DFT results

According to PBEsol, neptunium mononitride (NpN) [P63mc, no. 186] has an E_form of -0.68 eV per atom. Experimentally, NpN (Fm-3m) has a formation enthalpy of -305 kJ/mol (298.15 K, assessed value, from vaporisation data near 2000 K, vapour pressure measurements). According to r2SCAN+SOC, BaIn6Si2 [P4/mmm, no. 123] has an E_form of -0.10 eV per atom. At the optB88-vdW level, TaMoCo3Ni3 [Amm2] (remark: doubtful: it includes the strain energy of another functional's geometry) shows an E_form of -0.20 eV per atom. At the PBEsol level, PtAg3 [P63/mmc, no. 194] (unrelaxed symmetry: Cmcm) shows an E_form of 0.18 eV per atom. At the PBEsol level, Ti4MoGeSi2 [Cmcm, no. 63] shows an E_form of -0.55 eV per atom. According to MS-PBEl, TiRu5Al4 [P4/mmm] has an E_form of -0.75 eV per atom. According to PET-OMAD-S (machine-learned potential), V2GaGe [P63/mmc, no. 194] has an E_form of 0.08 eV per atom. At the SCAN+rVV10 level, Cd2Be2SeTe3 [P3m1, no. 156] shows an E_form of -0.37 eV per atom. According to PBEsol, CuSn [P6/mmm, no. 191] has an E_form of 0.03 eV per atom. At the MACE-MPA-0 (machine-learned potential) level, InLiO2 [P63/mmc] shows an E_form of -1.75 eV per atom. At the PBEsol level, Sb3S3O [P63/m, no. 176] shows an E_form of -0.44 eV per atom. At the MS1 level, TiCoCu4 [F-43m, no. 216] (remark: doubtful: it includes the strain energy of another functional's geometry) shows an E_form of -0.07 eV per atom. At the r²SCAN level, PbHgSSe [Cm, no. 8] (remark: doubtful: it includes the strain energy of another functional's geometry) shows an E_form of -0.37 eV per atom. According to SCAN, NbMo3Se5Te3 [P3m1] (remark: doubtful: it includes the strain energy of another functional's geometry) has an E_form of -0.55 eV per atom. According to BLYP, BaFePtP2 [F222, no. 22] (remark: doubtful: it includes the strain energy of another functional's geometry) has an E_form of -0.70 eV per atom. At the HSE06 level, Na2GaBO4 [I-4, no. 82] shows an E_form of -2.12 eV per atom. At the PBEsol level, Ba4HgPb2 [R-3m, no. 166] shows an E_form of -0.58 eV per atom. At the LDA level, C2H6Te6 [P21/c] (remark: doubtful: it includes the strain energy of another functional's geometry) shows an E_form of 0.44 eV per atom. According to SevenNet-l3i5+D3(BJ) (machine-learned potential), C24H15F6O8PS8 [P-1, no. 2] (remark: doubtful: the cell isn't fully relaxed) has an E_form of -0.52 eV per atom. At the r²SCAN level, SrCoSn2Ge [I4mm, no. 107] shows an E_form of -0.33 eV per atom. At the r²SCAN level, Zr3Si3N8 [R3, no. 146] shows an E_form of -1.27 eV per atom. At the r²SCAN level, EuAgSeF [P4/nmm] (remark: doubtful: it includes the strain energy of another functional's geometry) shows an E_form of -2.21 eV per atom. According to PBEsol, In2Ga2SeTe3 [R3m] has an E_form of -0.28 eV per atom. At the MS0 level, TiMnRh2 [P4/mmm, no. 123] (remark: not the ground state; doubtful: it includes the strain energy of another functional's geometry) shows an E_form of -0.72 eV per atom. According to BEEF-vdW, BiInCl6 [R-3, no. 148] has an E_form of -1.14 eV per atom. According to LDA, Hf6CoTe2 [P-62m, no. 189] has an E_form of -0.51 eV per atom. At the PBEsol level, Ba2Zr2S5 [P4/mmm, no. 123] shows an E_form of -1.81 eV per atom. According to HSE06, TaV6 [I4/mmm, no. 139] has an E_form of 0.01 eV per atom. At the PBEsol level, Au2ZnGeS4 [Pmn21, no. 31] shows an E_form of -0.25 eV per atom. According to PBEsol, GaCoF6 [R-3, no. 148] has an E_form of -2.14 eV per atom. According to BEEF-vdW, UNiSb2 [P4/nmm] (remark: not the ground state) has an E_form of -0.41 eV per atom. According to rev-vdW-DF2, Hf2TiSe6 [C2/m, no. 12] has an E_form of -1.27 eV per atom.